Calculations on the gas-phase reaction SiI4 + H2O → SiI3(OH) + HI with transition-state theory on CCSD(T)//PBE0-D3(BJ) (remark: not checked against measurements; the barrier from the reactants' complex may be much higher) yield a lg(k′/s⁻¹) at 200 °C and 100 Pa coreactant partial pressure, pseudo-first-order of -6.3, a lg(k′/s⁻¹) at 300 °C and 100 Pa coreactant partial pressure, pseudo-first-order of -4.7 and a lg(k′/s⁻¹) at 400 °C and 100 Pa coreactant partial pressure, pseudo-first-order of -3.5.

With transition-state theory on ωB97M(2)//PBE0-D3(BJ), we obtain for the gas-phase reaction AlMeCl2 + NH3 → AlCl2(NH2) + CH4 (remark: not checked against measurements; the barrier from the reactants' complex may be much higher) a lg(k′/s⁻¹) at 200 °C and 100 Pa coreactant partial pressure, pseudo-first-order of -0.2, a lg(k′/s⁻¹) at 300 °C and 100 Pa coreactant partial pressure, pseudo-first-order of 0.3 and a lg(k′/s⁻¹) at 400 °C and 100 Pa coreactant partial pressure, pseudo-first-order of 0.6.

With transition-state theory on ωB97M(2)//PBE0-D3(BJ), we obtain for the gas-phase reaction Sb(NEt2)3 + NH3 → Sb(NH2)(NEt2)2 + HNEt2 (remark: not checked against measurements; the barrier from the reactants' complex may be much higher) a lg(k′/s⁻¹) at 200 °C and 100 Pa coreactant partial pressure, pseudo-first-order of -7.5, a lg(k′/s⁻¹) at 300 °C and 100 Pa coreactant partial pressure, pseudo-first-order of -5.8 and a lg(k′/s⁻¹) at 400 °C and 100 Pa coreactant partial pressure, pseudo-first-order of -4.6.

Calculations on the gas-phase reaction Si(OiPr)4 + HF → SiF(OiPr)3 + iPrOH with transition-state theory on ωB97M(2)//PBE0-D3(BJ) (remark: not checked against measurements; the barrier from the reactants' complex may be much higher) yield a lg(k′/s⁻¹) at 200 °C and 100 Pa coreactant partial pressure, pseudo-first-order of -3.9, a lg(k′/s⁻¹) at 300 °C and 100 Pa coreactant partial pressure, pseudo-first-order of -2.7 and a lg(k′/s⁻¹) at 400 °C and 100 Pa coreactant partial pressure, pseudo-first-order of -1.9.

With transition-state theory on CCSD(T)//PBE0-D3(BJ), we obtain for the gas-phase reaction SiH3Me + H2O → SiH2Me(OH) + H2 (remark: not checked against measurements; the barrier from the reactants' complex may be much higher) a lg(k′/s⁻¹) at 200 °C and 100 Pa coreactant partial pressure, pseudo-first-order of -14.6, a lg(k′/s⁻¹) at 300 °C and 100 Pa coreactant partial pressure, pseudo-first-order of -11.5 and a lg(k′/s⁻¹) at 400 °C and 100 Pa coreactant partial pressure, pseudo-first-order of -9.3.

With transition-state theory on PBE0-D3(BJ), we obtain for the gas-phase reaction SnBr4 + H2O → SnBr3(OH) + HBr (remark: not checked against measurements; the saddle lies below the separated products; the barrier from the reactants' complex may be much higher) a lg(k′/s⁻¹) at 200 °C and 100 Pa coreactant partial pressure, pseudo-first-order of -4.8, a lg(k′/s⁻¹) at 300 °C and 100 Pa coreactant partial pressure, pseudo-first-order of -3.3 and a lg(k′/s⁻¹) at 400 °C and 100 Pa coreactant partial pressure, pseudo-first-order of -2.3.

With transition-state theory on ωB97M(2)//PBE0-D3(BJ), we obtain for the gas-phase reaction Ti(OEt)4 + NH3 → Ti(NH2)(OEt)3 + EtOH (remark: not checked against measurements; the saddle lies below the separated products; the barrier from the reactants' complex may be much higher) a lg(k′/s⁻¹) at 200 °C and 100 Pa coreactant partial pressure, pseudo-first-order of -4.3, a lg(k′/s⁻¹) at 300 °C and 100 Pa coreactant partial pressure, pseudo-first-order of -3.1 and a lg(k′/s⁻¹) at 400 °C and 100 Pa coreactant partial pressure, pseudo-first-order of -2.3.

Calculations on the gas-phase reaction TiCp(OMe)3 + HF → TiF(OMe)3 + CpH with transition-state theory on ωB97M-V//PBE0-D3(BJ) (remark: not checked against measurements; the barrier from the reactants' complex may be much higher) yield a lg(k′/s⁻¹) at 200 °C and 100 Pa coreactant partial pressure, pseudo-first-order of -3.1, a lg(k′/s⁻¹) at 300 °C and 100 Pa coreactant partial pressure, pseudo-first-order of -2.1 and a lg(k′/s⁻¹) at 400 °C and 100 Pa coreactant partial pressure, pseudo-first-order of -1.3.

Calculations on the gas-phase reaction SiHCl3 + H2O → SiHCl2(OH) + HCl with transition-state theory on ωB97M-V//PBE0-D3(BJ) (remark: not checked against measurements; the barrier from the reactants' complex may be much higher) yield a lg(k′/s⁻¹) at 200 °C and 100 Pa coreactant partial pressure, pseudo-first-order of -5.4, a lg(k′/s⁻¹) at 300 °C and 100 Pa coreactant partial pressure, pseudo-first-order of -4.0 and a lg(k′/s⁻¹) at 400 °C and 100 Pa coreactant partial pressure, pseudo-first-order of -3.0.

Calculations on the gas-phase reaction GaF3 + H2S → GaF2(SH) + HF with transition-state theory on r²SCAN-D4//PBE0-D3(BJ) (remark: not checked against measurements; the saddle lies below the separated products; the reactants first form a complex; the barrier from the reactants' complex may be much higher; at the collision or kT/h limit) yield a lg(k′/s⁻¹) at 200 °C and 100 Pa coreactant partial pressure, pseudo-first-order of 6.9 and a lg(k′/s⁻¹) at 300 °C and 100 Pa coreactant partial pressure, pseudo-first-order of 6.8.

Calculations on the gas-phase reaction SeF2 + NH3 → SeF(NH2) + HF with transition-state theory on CCSD(T)//PBE0-D3(BJ) (remark: not checked against measurements; the barrier from the reactants' complex may be much higher) yield a lg(k′/s⁻¹) at 200 °C and 100 Pa coreactant partial pressure, pseudo-first-order of -8.8, a lg(k′/s⁻¹) at 300 °C and 100 Pa coreactant partial pressure, pseudo-first-order of -6.9 and a lg(k′/s⁻¹) at 400 °C and 100 Pa coreactant partial pressure, pseudo-first-order of -5.5.

With transition-state theory on r²SCAN-D4//PBE0-D3(BJ), we obtain for the gas-phase reaction Ni(MeCp)2 + H2 → Ni(MeCp)H + MeCpH (remark: not checked against measurements; the saddle lies below the separated products; oxidative addition wasn't searched) a lg(k′/s⁻¹) at 200 °C and 100 Pa coreactant partial pressure, pseudo-first-order of -11.1, a lg(k′/s⁻¹) at 300 °C and 100 Pa coreactant partial pressure, pseudo-first-order of -8.4 and a lg(k′/s⁻¹) at 400 °C and 100 Pa coreactant partial pressure, pseudo-first-order of -6.6.

Calculations on the gas-phase reaction Co(MeCp)(CO)2 + H2 → CoH(CO)2 + MeCpH with transition-state theory on r²SCAN-D4//PBE0-D3(BJ) (remark: not checked against measurements; the saddle lies below the separated products; a ground state's spin is unsure; the products need a change of spin; oxidative addition wasn't searched) yield a lg(k′/s⁻¹) at 200 °C and 100 Pa coreactant partial pressure, pseudo-first-order of -17.4, a lg(k′/s⁻¹) at 300 °C and 100 Pa coreactant partial pressure, pseudo-first-order of -13.6 and a lg(k′/s⁻¹) at 400 °C and 100 Pa coreactant partial pressure, pseudo-first-order of -11.0.

Calculations on the gas-phase reaction B(NEtMe)3 + H2O → B(NEtMe)2(OH) + HNEtMe with transition-state theory on r²SCAN-D4//PBE0-D3(BJ) (remark: not checked against measurements; the barrier from the reactants' complex may be much higher) yield a lg(k′/s⁻¹) at 200 °C and 100 Pa coreactant partial pressure, pseudo-first-order of -7.7, a lg(k′/s⁻¹) at 300 °C and 100 Pa coreactant partial pressure, pseudo-first-order of -5.9 and a lg(k′/s⁻¹) at 400 °C and 100 Pa coreactant partial pressure, pseudo-first-order of -4.7.

With transition-state theory on ωB97M-V//PBE0-D3(BJ), we obtain for the gas-phase reaction Sr(C5Me5)2 + HF → Sr(C5Me5)F + C5Me5H (remark: not checked against measurements; the saddle lies below the separated products; the reactants first form a complex; the barrier from the reactants' complex may be much higher) a lg(k′/s⁻¹) at 400 °C and 100 Pa coreactant partial pressure, pseudo-first-order of 6.5.

With transition-state theory on ωB97M-V//PBE0-D3(BJ), we obtain for the gas-phase reaction NiF2 + SiH4 → NiHF + SiH3F (remark: not checked against measurements; oxidative addition wasn't searched) a lg(k′/s⁻¹) at 200 °C and 100 Pa coreactant partial pressure, pseudo-first-order of 3.8, a lg(k′/s⁻¹) at 300 °C and 100 Pa coreactant partial pressure, pseudo-first-order of 3.9 and a lg(k′/s⁻¹) at 400 °C and 100 Pa coreactant partial pressure, pseudo-first-order of 3.9.

With transition-state theory on ωB97M-V//PBE0-D3(BJ), we obtain for the gas-phase reaction Hf(OMe)4 + H2S → Hf(OMe)3(SH) + MeOH (remark: not checked against measurements; the saddle lies below the separated products; the barrier from the reactants' complex may be much higher) a lg(k′/s⁻¹) at 200 °C and 100 Pa coreactant partial pressure, pseudo-first-order of 1.0, a lg(k′/s⁻¹) at 300 °C and 100 Pa coreactant partial pressure, pseudo-first-order of 1.4 and a lg(k′/s⁻¹) at 400 °C and 100 Pa coreactant partial pressure, pseudo-first-order of 1.7.

Calculations on the gas-phase reaction SbH3 + H2O → SbH2(OH) + H2 with transition-state theory on r²SCAN-D4//PBE0-D3(BJ) (remark: not checked against measurements; the barrier from the reactants' complex may be much higher) yield a lg(k′/s⁻¹) at 200 °C and 100 Pa coreactant partial pressure, pseudo-first-order of -13.5, a lg(k′/s⁻¹) at 300 °C and 100 Pa coreactant partial pressure, pseudo-first-order of -10.6 and a lg(k′/s⁻¹) at 400 °C and 100 Pa coreactant partial pressure, pseudo-first-order of -8.5.

With transition-state theory on ωB97M-V//PBE0-D3(BJ), we obtain for the gas-phase reaction HfMe4 + NH3 → HfMe3(NH2) + CH4 (remark: not checked against measurements; the barrier from the reactants' complex may be much higher) a lg(k′/s⁻¹) at 200 °C and 100 Pa coreactant partial pressure, pseudo-first-order of -1.1, a lg(k′/s⁻¹) at 300 °C and 100 Pa coreactant partial pressure, pseudo-first-order of -0.3 and a lg(k′/s⁻¹) at 400 °C and 100 Pa coreactant partial pressure, pseudo-first-order of 0.3.

Calculations on the gas-phase reaction MoO2(acac)2 + NH3 → MoO2(NH2)(acac) + Hacac (acac: acetylacetonato) with transition-state theory on ωB97M(2)//ωB97M-V (remark: not checked against measurements; the saddle lies below the separated products; the barrier from the reactants' complex may be much higher) yield a lg(k′/s⁻¹) at 200 °C and 100 Pa coreactant partial pressure, pseudo-first-order of -1.8, a lg(k′/s⁻¹) at 300 °C and 100 Pa coreactant partial pressure, pseudo-first-order of -1.1 and a lg(k′/s⁻¹) at 400 °C and 100 Pa coreactant partial pressure, pseudo-first-order of -0.7.

With transition-state theory on PBE0-D3(BJ), we obtain for the gas-phase reaction Nb(OEt)5 + H2 → NbH(OEt)4 + EtOH (remark: not checked against measurements; the saddle lies below the separated products) a lg(k′/s⁻¹) at 200 °C and 100 Pa coreactant partial pressure, pseudo-first-order of -7.7, a lg(k′/s⁻¹) at 300 °C and 100 Pa coreactant partial pressure, pseudo-first-order of -5.8 and a lg(k′/s⁻¹) at 400 °C and 100 Pa coreactant partial pressure, pseudo-first-order of -4.4.

With transition-state theory on r²SCAN-D4//PBE0-D3(BJ), we obtain for the gas-phase reaction Nb(NtBu)(NEt2)3 + HF → Nb(NtBu)F(NEt2)2 + HNEt2 (remark: not checked against measurements; the reactants first form a complex; the barrier from the reactants' complex may be much higher; at the collision or kT/h limit) a lg(k′/s⁻¹) at 200 °C and 100 Pa coreactant partial pressure, pseudo-first-order of 6.9.

With transition-state theory on r²SCAN-D4//PBE0-D3(BJ), we obtain for the gas-phase reaction MoBr5 + NH3 → MoBr4(NH2) + HBr (remark: not checked against measurements; the barrier from the reactants' complex may be much higher) a lg(k′/s⁻¹) at 200 °C and 100 Pa coreactant partial pressure, pseudo-first-order of -0.6, a lg(k′/s⁻¹) at 300 °C and 100 Pa coreactant partial pressure, pseudo-first-order of -0.2 and a lg(k′/s⁻¹) at 400 °C and 100 Pa coreactant partial pressure, pseudo-first-order of 0.1.

With transition-state theory on CCSD(T)//PBE0-D3(BJ), we obtain for the gas-phase reaction Ge2H6 + H2O → GeH3(OH) + GeH4 (remark: not checked against measurements; the barrier from the reactants' complex may be much higher) a lg(k′/s⁻¹) at 200 °C and 100 Pa coreactant partial pressure, pseudo-first-order of -18.8, a lg(k′/s⁻¹) at 300 °C and 100 Pa coreactant partial pressure, pseudo-first-order of -14.9 and a lg(k′/s⁻¹) at 400 °C and 100 Pa coreactant partial pressure, pseudo-first-order of -12.1.